tetragonal Ta8Mo7S [P4mm, tetragonal] | r²SCAN+rVV10 | depth of a free layer's highest filled level below the vacuum's 3.95 eV | step in the vacuum level across a free layer 0.16 eV | theoretical excess of a free layer's band gap over the crystal's 0.00 eV | net moment of a free layer 0 μB per nm²
AgBi2Te4 [R-3m], orbitals: Ag Bi Te | r²SCAN+rVV10 | depth of a free layer's highest filled level below the vacuum's 5.36 eV | step in the vacuum level across a free layer 0.00 eV | theoretical excess of a free layer's band gap over the crystal's 0.00 eV | net moment of a free layer 0 μB per nm² | exfoliation energy 23.1 meV/Å²